Simulation summary

La migration by the vacancy mechanism in Mo3Al in Pm-3n (on Mo's site, paired with a vacancy of Mo, rich limits set by the pure elements or spontaneous vacancies, ignoring other compounds) was studied in optB86b-vdW on r²SCAN geometries (remark: the same calculation in r2SCAN missed its lab check; diffusion in real samples may be far faster), where its activation energy of diffusion with equilibrium vacancies, Mo-rich equals 5.43 eV and its activation energy of diffusion with equilibrium vacancies, Al-rich equals 5.12 eV.
Within ωB97M-V//r²SCAN+rVV10, the ligand transfer F* + SiCl(CH3)3 → Cl* + SiF(CH3)3, which hands Cl to a top Hf atom (originally bonded to 5 F and 1 O) on amorphous HfO2 with 6.7 F per nm² (1.19 nm² cell) (remark: r2SCAN+rVV10 missed its lab check on barriers; one patch of a glass that a learned potential made; the barrier may be largely the molecule's release from another site; the surface is metastable, as it has a lower form) is found to have an activation energy Ea, referenced to the adsorbed state of 0.94 eV, a TS energy relative to separated reactants of 0.06 eV and a reverse barrier height referenced to the adsorbed products of 0.97 eV.
A Si dangling bond (backed by two Si and one O) (charge +1; 1.7 Å into the Si from the interface; nearest its centre are Si at 0.0 Å, O at 1.6 Å and Si at 2.3 Å) in a stack of SiO2/Si(001) interface was studied in PBEsol on HSE06 geometries (remark: atoms' shifts narrowly missed their lab check; one small model of the interface), where its mean defect-induced chemical shift of the silicon 2p binding energy (initial state, 2 atoms, lower-valued of 2 environments at 3.8 Å from the defect centre) equals 0.38 eV, its initial-state ΔBE(Si 2p) due to the defect (single atom, higher ΔBE of 2 site types 3.8 Å from defect center) equals 0.49 eV, its mean defect-induced chemical shift of the silicon 2p binding energy (initial state, 2 atoms, lower-valued of 2 environments at 4.0 Å from the defect centre) equals 0.36 eV, its initial-state ΔBE(Si 2p) due to the defect (single atom, higher ΔBE of 2 site types 4.0 Å from defect center) equals 0.47 eV, its initial-state O 1s binding energy shift due to the defect, for a single atom 4.0 Å from the defect centre equals 0.40 eV and its defect-induced O 1s BE shift without final-state effects (mean of 2 atoms 4.1 Å from the defect center) equals 0.41 eV.
The reaction 1/2 F2(g) → F(surface) on initially bare W(100), after adsorbing 10.0 F per nm² (0.80 nm² cell) was studied in rev-vdW-DF2//r²SCAN+rVV10 (remark: r2SCAN+rVV10 missed its lab check; r2SCAN+rVV10's magnetism here may be an artefact), where its mean energy change of the reaction on going from zero to this coverage equals -4.48 eV and its mean ΔE_rxn from 7.5 nm⁻² up to this coverage equals -4.39 eV.
Within DD-PBE0 on HSE06 geometries, the magnesium-tin pair (Mg(Zn)–Sn(Zn)) in wurtzite ZnO (charge +1, spin 1/2, about Cs symmetry, nucleus: Zn with 4 O at 1.94 to 2.04 Å, 3.31 Å from the atom with the most spin, mean of 2 alike) (remark: probably depends on the cell's size; the isotropic part lacks core polarization) is found to have an isotropic hyperfine coupling constant of ⁶⁷Zn of 18.4 MHz and a b(⁶⁷Zn) (hyperfine convention A∥ = a + 2b) of 0.26 MHz.
Within DFT (r2SCAN), B substituting for Ga at the Ga core of a 30° Shockley partial in gallium antimonide (GaSb) in No. 216 (Burgers vector 1/6⟨112⟩, line along ⟨110⟩, glide plane (111), core structure: glide set, with its core atoms paired along the line, one defect per 17.3 Å of line) is found to have a d_min(B–X) in bulk, X = any neighboring atom, charge state 0 of 2.37 angstrom, a Löwdin atomic charge on B in the bulk (q = 0) of -0.61 e and a relaxation volume in the bulk, charge state 0 of -25.3 Å³.
monoclinic (P21/c) ZrO2 with Mg on 6.25% of the cation sites and Nb on 12.5% of the cation sites (stress-free, one quasi-random Zr26Nb4Mg2O64 cell) was studied in HSE06 on r²SCAN+rVV10 geometries (remark: not checked against measurements), where its ΔE relative to the polar Pca2_1 phase equals -72.2 meV per formula unit.
The etch step (*O)2SiCl2 + Cl2(g) → (*O)SiCl3 + *OCl (Cl2 breaking the Si-O back bond; once the site has reacted with 1 HCl) on α-cristobalite SiO2(101) with 4.9 single silanols per nm² (1.63 nm² cell) was studied in HSE06-D3(BJ)//r²SCAN+rVV10 with a CCSD(T) cluster correction (remark: not checked against measurements), where its ΔE_ads prior to reaction (< 0 when bound) equals -0.35 eV and its reaction energy ΔEr (product relative to isolated reactants) equals 1.35 eV.
Copper substituting for lanthanum (Cu(La)) in A-type La2O3 (charge +2, spin 1, about C1 symmetry, nucleus: La with 7 O at 2.33 to 2.77 Å, 2.75 Å from the atom with the most spin) was studied in DD-PBE0 on HSE06 geometries (remark: a lower, rearranged state exists), where its Voronoi spin population of the atom equals -0.010 electrons.
(CH3)3CNH2(ads) on CH2CHCHCH2-precovered Mo(110) with a CH2CHCHCH2 areal density of 1.8 × 10^14 cm⁻² (1.12 nm² surface supercell) was studied in r²SCAN+rVV10//rev-vdW-DF2 (remark: the same calculation in rev-vdW-DF2 missed its lab check on clean surfaces; the layer has a lower arrangement that the search missed), where its energy of adsorption (negative = exothermic) equals -1.27 eV and its E_ads − E_ads(clean surface), positive if weaker equals 0.22 eV.
Silver substituting for gallium (Ag(Ga)) in wurtzite GaN (charge -1, spin 1/2, about C3v symmetry, nucleus: N with 4 Ga at 1.94 to 1.96 Å, 3.04 Å from the atom with the most spin, mean of 3 alike) was studied in PBEsol on HSE06 geometries, where its isotropic hyperfine parameter A_iso of ¹⁴N equals 2.99 MHz, its ¹⁴N dipolar HFCC A_dip (A∥ = A_iso + 2A_dip) equals 1.23 MHz, its ¹⁴N quadrupole coupling constant e²qQ/h equals 0.09 MHz and its Voronoi spin population of the atom equals 0.023 electrons.
Within r²SCAN+rVV10, a w-Al0.67Sc0.33N(0001) capacitor (Mo(110) electrodes, shorted, V = 0) (8 cation planes thick, ordered alloy with zigzag chains of the rarer cation, bcc Mo strained to fit the film, abrupt single-domain model, with W in place of the metal of the electrode's first plane at its top interface, polarized away from the top interface) (remark: not checked against measurements) is found to have an out-of-plane zero-field polarization of the structure at the film center, relative to the layered hexagonal phase of 108.9 μC/cm², a dielectric displacement at the film centre of 110.2 μC/cm², a mid-film strain along the film normal, referenced to bulk with identical in-plane lattice constants of 0.3 % and a bulk ⟨Δz⟩ (mean out-of-plane polar cation–anion offset) of 0.50 angstrom.
Within DFT (r2SCAN), Fe migration by the interstitial mechanism in HfB2 in P6/mmm (remark: a structure wasn't relaxed in its final electronic state) is found to have a μ(Fe) in the lowest-energy state of 0.89 μB, a defect relaxation volume in the ground state of 22.3 Å³ and a d_min(Fe-B) in the lowest-energy configuration of 1.91 angstrom.
Within RPBE//rev-vdW-DF2, (CH3)3CNH2* decomposition to CH3C(CH2)(CH3)NH2* and H* on the (111) face of rhodium carrying 1.9 acetylacetonate groups per square nanometer (1.57 nm² cell, acac: acetylacetonate) (remark: the reactant is unbound in this method, so this means little) is found to have an activation energy from the adsorbed reactant of 0.95 eV.
gaseous PH2(NEtMe) (name: (ethylmethylamino)phosphine) was studied in binary-encounter-Bethe (BEB) theory on G0W0 levels//ωB97X-D3(BJ) (remark: not checked against measurements), where its total electron ionization cross section at 70 eV equals 15.9 Å², its total electron ionization cross section at 100 eV equals 15.2 Å², its total electron ionization cross section at 200 eV equals 11.8 Å², its total electron ionization cross section at 500 eV equals 6.82 Å² and its total electron ionization cross section at 1000 eV equals 4.10 Å².
The recoil ejection of NH from the surface of OH/H-terminated AlN(10-10) surface, with one OH atop every topmost Al and one H atop every topmost N (NH launched as a whole with 10.84 eV along the outward normal, its N having 3 bonds to surface Al and lying 2.25 Å below the outermost atom, 0.93 nm² surface cell, T = 0 K, single trajectory) was studied in r²SCAN molecular dynamics, where its Δz(NH, t = 95.75 fs) equals 3.51 angstrom, its Δz(NH, t = 124.25 fs) equals 4.02 angstrom and its Δz(NH, t = 145.25 fs) equals 4.50 angstrom.